Computed values

We ran HSE06 on Cd2CuGaS4 [I-42m, No. 121] and found that its calculated minimum direct band gap is 1.760 eV.